Computed values

| crystal | functional | remark | interfacial work of separation [J m-2] |
|---|---|---|---|
| Bi2TeO6 (010) with a Rh (100) overlayer | r²SCAN+rVV10 | this method failed a lab check: work of separation | 2.13 |